Computed values

We ran ωB97M-V without VV10//ωB97X-D3(BJ) on gaseous GaMe(NHtBu) (name: (tert-butylamido)(methyl)gallium) (remark: not checked against measurements) and found that its mean electronic polarisability at zero frequency is 16.4 Å3.